Computed values

monoclinic ordered Ga₀.₇₅Al₀.₂₅Sb (No. 6) by PBE+D3(BJ) -> energy measured from that of the Cm ordering with an unlike-pair fraction of 42% -0.036 meV/atom